Calculated properties

| Crystal | Space group | Case | Functional | Remark | Result |
|---|---|---|---|---|---|
| initially bare amorphous InGaZnO$_{4}$ surface with O replaced by 2 F (7.7 per nm²) | - | recoil ejection of ZnF from the surface, kick along the outward normal to the group ZnF as a whole with ligands that it shared with its neighbours, which has 1 Zn-O, 3 Zn-F and 1 F-Ga bonds to the surface and whose Zn lies 1.01 Å below the highest atom, 1.16 nm² cell at 0 K | r2SCAN+rVV10 on r2SCAN geometries | not checked against measurements; a learned potential made the glass | unrelaxed removal energy of neutral ZnF (all atoms fixed) 9.17 eV |
| bare RuAl(110) | - | ordered monolayer of the phosphonic acid C11H23O3P (R-PO(OH)2 → RPO3H* + ½ H2, R = undec-10-enyl), 3.19 molecules per nm², 2 per cell | BEEF-vdW on rev-vdW-DF2 geometries | this kind of calculation missed its lab check; r2SCAN+rVV10's magnetism here may be an artefact; such changes were mostly too negative | WF shift vs. uncoated substrate -1.13 eV |
| Al3Lu | Pm-3m | interstitial C next to a vacancy of Al | r2SCAN meta-GGA | - | point-defect relaxation volume from a 216-site supercell calculation 9.9 Å3; shortest defect–Al distance 1.98 Å; offset of the C atom from the centre of the vacant lattice site 2.21 Å; Bader charge on the C point-defect atom -2.86 e |
| S diffusion along the coincidence interface of Ir(111) with bcc Ta(110) | - | 6:5 lattice match, 19.5° rotation, strains of 0.8% and -1.3% in Ta | RPBE | the same calculation in r2SCAN missed its lab check; an idealized interface; metastable, as the host can rebuild around the defect; the defect probably lies lower away from the interface | S interstitial/interstitialcy migration energy, [-101] direction 0.51 eV; S interstitial/interstitialcy migration energy, [1-21] direction 0.51 eV |
| a Ge dangling bond (backed by two Ge and one Si) with added SH near the interface of SiO2 on relaxed Si0.25Ge0.75(001) | - | 0.5 Å into the Si0.25Ge0.75 from interface 2 | HSE06 hybrid DFT | one site in one model; the passivant also bonds to other atoms; its rebonding leaves an atom further out short of a bond; its depth differs with its charge | net spin moment, q = +1 1 μB; largest local magnetic moment by Hirshfeld analysis, on Ge, charge state +1 0.56 μB |
| orthorhombic Al$_{6}$Re | Cmcm | vacancy-O pair ($\mathrm{V_{Re}}$–$\mathrm{O_{i}}$) | RPBE + defect scattering theory | not checked against measurements; only the initial slope, as a whole at.% may add far less; probably only metastable against splitting into two defects | Tr(Δρ$_{0}$)/(3c) (c → 0) 142 μΩ cm per at.% |
| V_Ga close to the coherent Al$_{0.5}$Ga$_{0.5}$N/GaN(0001) heterointerface, Al$_{0.5}$Ga$_{0.5}$N strained to GaN | - | 6.2 Å deep in GaN from interface 1, the Ga-polar (0001) face of GaN in contact with Al$_{0.5}$Ga$_{0.5}$N, 4-fold N coordinated | HSE06 hybrid DFT | one site in one model; this method missed its lab check | isotropic 14N hyperfine parameter at the most spin-polarized atom in charge state 0 12.4 MHz |
| ZB gallium arsenide | - | interstitial Au ($\mathrm{Au_{i}}$), overall spin moment 1 μB when the defect charge is 0, 0 μB when it is -1, metastable arrangement when it is -1 | DD-r2SCAN | one charge is never the lowest (negative U); such values missed their lab check | vertical excitation energy from the defect level to the CBM, initial charge state -1 0.57 eV; vertical photoluminescence energy for hole capture at charge -1 0.78 eV |
| hexagonal La2O3 | P-3m1 | Zr on La's site next to a vacancy of O, charge 0, spin 1/2, on the O site with 4 La at a mean 2.39 Å, about Cs symmetry, nucleus: La with 6 O at 2.37 to 2.78 Å, 3.51 Å from the atom with the most spin, mean of 2 alike | r2SCAN on HSE06 geometries | hardly checked against measurements for such a metal; this charge is never the stable one; the orbital term is left out, and may be large; the isotropic part lacks core polarization | isotropic HFCC for lanthanum-139 47.1 MHz; anisotropic ¹³⁹La hyperfine coupling constant b (A∥ = a + 2b) -5.65 MHz |
| decomposition of surface-bound (CH$_{3}$)$_{3}$CNH$_{2}$ to surface-bound (CH$_{3}$)$_{3}$CNH and H on Mo(110) with 10.7 coadsorbed NH per nm² | - | A = 1.12 nm² | optB88-vdW//rev-vdW-DF2 | the same calculation in rev-vdW-DF2 missed its lab check on clean surfaces' barriers | transition-state energy relative to the adsorbed reactant 1.23 eV; E$_{TS}$ − E(gas-phase reactant) 0.48 eV; ΔE$_{TS}$ relative to the clean surface (gas-phase reference for both) 1.13 eV |
| hexagonal boron nitride | - | vacancy-Mg pair ($\mathrm{V_{B}}$–$\mathrm{Mg_{B}}$), at the measured lattice, charge -2, atom: Mg with 4 N at 1.89 to 2.47 Å, part of the defect | r2SCAN meta-GGA | - | ground-state Bader charge of Mg 1.63 e |
| P substituted at the Ta position in non-crystalline TaC | - | mean value over the sites sampled | PBEsol on r2SCAN geometries | not checked against measurements; a learned potential made the glass; some hops differ from the host atom's; sites were chosen for an easy hop of the host's atom | binding energy to a neighboring Ta vacancy (positive = attractive) 0.66 eV; vacancy-mechanism activation energy referenced to Ta self-diffusion, ΔE$_{m}$ − E$_{b}$ with E$_{b}$ positive for attraction -1.50 eV |
| Ge(110), with one H on each top Ge atom | - | etch step (*Ge)(*GeH)2Ge• + Cl2(g) → (*Ge)(*GeH)2GeCl + Cl(g) (the dangling bond taking Cl from Cl2), 1.36 nm² cell | RPBE//r2SCAN+rVV10 | r2SCAN+rVV10 missed its lab check on barriers; no saddle was found; other bonds change too; semilocal DFT tends to lower or remove radicals' barriers; the barrier from the intact adsorbed state is unknown | ΔE$_{overall}$ (maximum of later-state minus earlier-state energy, incl. desorption) 1.39 eV |
| amorphous GaZnO_x (Ga/Zn = 1/1) | - | O atom (bonded to 1 Ga and 2 Zn at 1.84 to 2.07 Å), defect-free, melt-quenched sample 7 | HSE06 on r2SCAN geometries | such values missed their lab check; a learned potential made the glass | ¹⁷O quadrupole coupling constant (C_Q) 4.29 MHz |
| amorphous In-Ga-Zn oxide (In:Ga:Zn = 3:2:1) | - | O atom (bonded to 4 In; 3.77 Å from the defect) at interstitial H (charge +1; as a hydroxyl; nearest metals Ga at 2.2 Å, Ga at 2.4 Å, Zn at 2.5 Å, In at 3.0 Å and In at 3.0 Å) | r2SCAN meta-GGA | such values missed their lab check; a learned potential made the glass; the sign means little, as η is near 1 | ¹⁷O quadrupole coupling constant (C_Q) 2.43 MHz; quadrupole asymmetry parameter η 0.94 |
| the reaction SiH3Cl* → SiH3* + Cl* on Si-terminated tetragonal MoSi2(112) precovered with 8.1 Cl per nm² | - | 1.24 nm² cell | harmonic transition-state theory on RPBE//rev-vdW-DF2 | the surface itself rearranges; the layer has a lower arrangement that the search missed; may include a further rebuilding of the surface; the reactant is unbound in this method, so this means little | lg(k$_{fwd}$/s⁻¹) at 200 °C -22.5; lg(k$_{fwd}$/s⁻¹) at 300 °C -16.6; lg(k$_{fwd}$/s⁻¹) at 400 °C -12.4 |
| zincblende Al$_{0.67}$Sc$_{0.33}$N with 4.17% of the cations replaced by Hf and 4.17% of the anions by C | - | zero external stress, random alloy modelled by one Al$_{30}$Sc$_{16}$Hf$_{2}$C$_{2}$N$_{46}$ SQS | HSE06 on r2SCAN+rVV10 geometries | this method missed its lab check | theoretical band gap (counting any defect levels) 3.06 eV |
| free-standing (111) slab of polar orthorhombic (Pca21) HfO$_{2}$ with 3 cation layers | - | polar axis [001], F-substituted surfaces, 4 O per 45 Å² on each face exchanged for 2 F apiece | r2SCAN on r2SCAN+rVV10 geometries | not checked against measurements | ΔE$_{bulk}$ of the parent phase relative to the m-phase (P21/c) 61.7 meV per cation |
| hydroxylated (0001) surface of α-Al$_{2}$O$_{3}$ with OH coverages of 5.1 nm⁻² (terminal) and 5.1 nm⁻² (bridging) | - | surface O atom (bonded to 3 Al; accepting an H bond from O; 2.4 Å below the adsorbate-free surface's top heavy atom) beside intact adsorbed pyridine, adsorbate coverage of 0.73 per nm² | PBEsol ΔSCF on r2SCAN+rVV10 geometries | a bond of the surface opens | O 1s binding energy (referenced to the vacuum level of the adsorbate-free surface, calibrated to one measured line) 536.48 eV; binding energy offset of the oxygen 1s photoemission peak from the substrate's own peak -0.03 eV |
| layered hexagonal (held flat) GaN with Li on 12.5% of the cation sites and P on 12.5% of the cation sites | - | stress-free, one quasi-random Ga36Li6P6N48 cell | r2SCAN+rVV10 | - | effective coordination number (ECN) of N 3.3; average bond length of N 1.874 Å |
| the reaction Co(acac)2* → Co(CH3C(O)CHC(CH2)O)(acac)* + H* on Co/Si-terminated CoSi(100) precovered with 14.1 Si per nm² | - | 1.56 nm² cell, acac: acetylacetonate | rev-vdW-DF2 | this method missed its lab check on clean surfaces' barriers; the surface itself rearranges | E$_{TS}$ − E(gas-phase reactant) -1.10 eV; ΔE$_{TS}$ relative to the clean surface (gas-phase reference for both) 1.18 eV |
| diamond cubic silicon | Fd-3m | Te-Se pair ($\mathrm{Te_{Si}}$–$\mathrm{Se_{Si}}$), energetically preferred configuration in each charge state | DD-r2SCAN | - | algebraically smallest eigenvalue of P$_{ij}$, the elastic dipole tensor, in the +1 charge state with E$_{F}$ at the valence-band edge (positive if the crystal expands) 8.4 eV; intermediate principal double-force moment of the defect (elastic dipole, positive = expansive), charge +1, Fermi level at the top of the valence band 8.4 eV; largest eigenvalue of the defect force-dipole tensor at charge +1, with the Fermi level at the valence band edge (positive when the defect expands the lattice) 15.9 eV |
| amorphous GaZnO_x (Ga/Zn = 5/1) | - | Ga atom (bonded to 5 O; to 4 O without the defect; 3.50 Å from the defect) at an O vacancy holding two H (charge 0; as two H on metals; the missing O was bonded to 3 Ga; nearest metals Ga at 1.7 Å, Ga at 1.9 Å, Ga at 2.1 Å, Zn at 2.9 Å and Ga at 3.0 Å) | LAK on r2SCAN geometries | such values missed their lab check; a learned potential made the glass | ⁷¹Ga quadrupole coupling C_Q (eQV_zz/h) 18.7 MHz |
| a Ge dangling bond (backed by two Ge and one O) with P in place of the Ge near the interface of GeO2 on Ge(001) | - | 0.8 Å into the Ge from interface 1 | HSE06 hybrid DFT | one site in one model; not checked against measurements | passivation reaction energy (negative if exothermic) exchanging atoms with black P and Ge (Fermi level at mid-gap of Ge) -0.63 eV |
| Ru solute at the Σ9(114)[1-10] STGB in fcc Ir | - | solute on the Ir site 3.0 Å away from the interface plane, boundary area of 1.25 nm² per solute atom | r2SCAN meta-GGA | this method missed its lab check | dopant or impurity segregation energy, bulk Ir substitutional site as zero (negative if trapped) 0.07 eV |
| gas-phase protonolysis TS for Sn(CH$_{3}$)$_{2}$(NH$_{2}$)$_{2}$ + NH$_{3}$ → Sn(CH$_{3}$)(NH$_{2}$)$_{3}$ + CH$_{4}$ | - | on the S = 0 spin surface | ωB97X-D3(BJ) | - | absolute value of the imaginary frequency 1398 1/cm; net charge of the first reactant fragment from Hirshfeld population analysis -0.11 e |
| oxidation of the Si–Ge bond in SiGe (modeled by the cluster SiH(GeH$_{3}$)(OH)-GeH$_{3}$) by H$_{2}$O$_{2}$ combined with HCl in aqueous solution | - | 3 additional explicit water molecules, 1 M preassociated etchant, stepwise oxidation | PBE0-D3(BJ)/SMD//B3LYP-D4 | this method missed its lab check | free energy of the pre-reaction complex with respect to the isolated reactants at 25 °C 12.2 kJ/mol; ΔG at 25 °C from the separated reactants to the first transition state (Si–O bond formation with hydrogen transfer) 46.7 kJ/mol; ΔG(INT) vs. separated reactants (adduct, 25 °C) 43.9 kJ/mol; Gibbs free energy of TS2 (Ge–O bond formation, Si–Ge and O–O bond cleavage, H transfer) relative to the separated reactants at 25 °C 81.4 kJ/mol; ΔG(separated reactants → product complex) at 25 °C -433.0 kJ/mol |
| ruthenium | P6$_{3}$/mmc | ordered alloy with Sn on 1 of 16 Ru sites, neutral Ru$_{15}$Sn supercell, space group P-6m2, uniaxial tension along [0001], all other stress components relaxed | RPBE | - | true tensile stress at 15% strain 27.4 GPa; true tensile stress at 17.5% strain 26.1 GPa |
| H-covered Ge(001)-2×1 | - | reaction SiH3(g) + H* → SiH4(g) (abstraction by a radical) at a surface Sn atom next to Ge, 2.56 nm² cell | HSE06-D3(BJ)//r2SCAN+rVV10 with a CCSD(T) cluster correction | r2SCAN+rVV10 missed its lab check on barriers; no saddle was found | ΔE‡_overall, largest rise from any state to a subsequent one, desorption step included 0.28 eV |
| gaseous SnOF2 | - | name: difluorooxotin | G0W0@ωB97X-D3(BJ)//ωB97X-D3(BJ) | not checked against measurements | binding energy of occupied level 8 counted down from the HOMO, degenerate levels counted once 36.8 eV |
| gaseous MoH2Cl3 | - | name: trichlorodihydridomolybdenum | G0W0@ωB97X-D3(BJ)//ωB97X-D3(BJ) | not checked against measurements | binding energy of occupied level 13 counted down from the HOMO, degenerate levels counted once 25.4 eV |
| β-gallium oxide | - | H-Li pair ($\mathrm{H_{i}}$–$\mathrm{Li_{Ga}}$), charge 0, at a 4-fold site of Ga, C1 symmetry, atom: the defect's H, with 1 O as neighbours | r2SCAN meta-GGA | - | d(H···O) to the closest acceptor that O–H points towards 2.25 Å; D···A distance (O–H···O, nearest acceptor faced by the bond) 3.04 Å; O-H···O angle to the nearest acceptor that the O-H bond points toward 139 ° |